First-principles data

Within r2SCAN+rVV10, BaTiO$_{3}$ in its perovskite form (R3m phase, (110) film, biaxial strain of 0%) (remark: not checked against measurements) is found to have a strain-induced energy change ΔE from the zero-stress state of 0.0 meV per formula unit and an average biaxial stress (+ tensile, − compressive) of 0.3 GPa.
Within LAK on r2SCAN geometries, an O atom (bonded to 2 In and 2 Zn; 2.74 Å from the defect) at interstitial H (charge -1; as H on metal; nearest metals In at 1.9 Å, In at 2.0 Å, In at 2.2 Å, Zn at 2.9 Å and In at 3.5 Å) in non-crystalline In–Ga–Zn oxide with [In]:[Ga]:[Zn] = 5:1:6 (remark: such values missed their lab check; a learned potential made the glass; usually not the lowest form at this charge; includes a lasting rearrangement of the glass) is found to have a ¹⁷O quadrupole coupling C_Q (eQV_zz/h) of 1.32 MHz.